When the neutral point defect P_C (next to 3 Ti and 3 V) in trigonal Ti3VC2P2 (P3m1) (32-atom cell, μi = μi(pure element)) is calculated with DFT (PBEsol), the defect formation energy is 0.36 eV.